DFT results

According to r2SCAN+rVV10, the point defect Cl_O (next to 3 Lu) in Y2LuScO6 (P-6m2) (1 in every 18 substituted) (remark: doubtful) has a net magnetic moment of the simulation cell (spin only) of 0.458 Bohr magnetons and a maximum site-projected spin moment of 0.019 Bohr magnetons. According to r2SCAN+rVV10, the point defect Co_Sn in cubic SnTe (1 in every 16 substituted) has a net magnetic moment of the simulation cell (spin only) of 3 Bohr magnetons and a maximum site-projected spin moment of 2.387 Bohr magnetons. At the DFT (r2SCAN) level, the point defect Br_O in cubic Sc2O3 (1 in every 24 substituted) shows a net magnetic moment of the simulation cell (spin only) of 1 Bohr magnetons and a maximum site-projected spin moment of 0.160 Bohr magnetons. At the DFT (PBEsol) level, P substituting for S (site 4 of 6) in CdS (Cm) (1 in 24) (remark: doubtful: the moment doesn't fit the electron count, so bands are partly filled on this k-mesh) shows a net magnetic moment of the simulation cell (spin only) of 0.556 Bohr magnetons and a maximum site-projected spin moment of 0.178 Bohr magnetons.